rhombohedral LaAlO3 [R-3c], Hf on Al's site next to N on O's site / hybrid DFT (HSE06) (remark: shallow levels aren't counted) / minimum stable defect charge q 0 e